First-principles data

rev-vdW-DF2 run on SiH3CH3(ads) → CH3(ads) + SiH3(ads) on Si-terminated MoSi2(112) (tetragonal phase) precovered with 4.0×10¹⁴ N(CH3)2 per cm², surface cell area 1.24 nm² (remark: the barrier may be too low, as DFT didn't follow the whole path) finished: C-Si bond length in the transition state (breaking bond) = 2.65 Å, magnitude of the TS imaginary frequency with the slab atoms held fixed = 405 cm^-1, net Bader charge on the adsorbate in the activated complex = -0.37 e, ZPE correction to E_a,fwd = -0.11 eV